Calculated properties

harmonic transition-state theory on RPBE//rev-vdW-DF2 gives the surface reaction CH₃C(N)NCH(CH₂)CH₂_ads → CH₃C(N)NCH(CH)CH₂_ads + H_ads on CoAl(110), Al/Co termination a log10 of the rate constant of the forward reaction in s⁻¹ at 200 °C of 8.7, a log10 of the rate constant of the forward reaction in s⁻¹ at 300 °C of 9.5, a log10 of the rate constant of the forward reaction in s⁻¹ at 400 °C of 10.1 and a common logarithm of the rate constant of the back reaction in s⁻¹ per site, at 300 °C and unit coverages of 7.5.
harmonic transition-state theory on rev-vdW-DF2 predicts that hydrogen atom transfer from adsorbed 1,3-cyclohexadiene to the Ru(101̄5) surface to leave the adsorbed CH₂CHCHCHCHCH ring (chd: 1,3-cyclohexadiene) (remark: this method missed its lab check on barriers) has a log10 of the rate constant of the forward reaction in s⁻¹ at 200 °C of 11.3, a log10 of the rate constant of the forward reaction in s⁻¹ at 300 °C of 11.6, a log10 of the rate constant of the forward reaction in s⁻¹ at 400 °C of 11.7, a common logarithm of the rate constant of the back reaction in s⁻¹ per site, at 300 °C and unit coverages of 6.8 and a log10 γ at 300 °C, γ = reaction probability per gas-surface collision of 0.0.
harmonic transition-state theory on optB88-vdW//rev-vdW-DF2 gives CH₂CC* → CHCC* + H* on the Si-terminated NbSi₂(101̄2) surface (remark: the same calculation in rev-vdW-DF2 missed its lab check on barriers) a log10 of the rate constant of the forward reaction in s⁻¹ at 200 °C of 5.0, a log10 of the rate constant of the forward reaction in s⁻¹ at 300 °C of 6.4 and a log10 of the rate constant of the forward reaction in s⁻¹ at 400 °C of 7.4.
harmonic transition-state theory on RPBE//rev-vdW-DF2 gives the reaction MoOCl4* → MoCl4* + O* on Mo(110) precovered with 10.7 NH per nm² (1.12 nm² cell) (remark: the layer rearranges into a higher form than its reference, and a lower one may exist; may be too fast, as any rise to the separated fragments isn't counted) a log10 of the rate constant of the forward reaction in s⁻¹ at 200 °C of 4.5, a log10 of the rate constant of the forward reaction in s⁻¹ at 300 °C of 6.0, a log10 of the rate constant of the forward reaction in s⁻¹ at 400 °C of 7.1 and a log10 of the reactive sticking coefficient at 300 °C, neglecting site blocking by the layer of -2.5.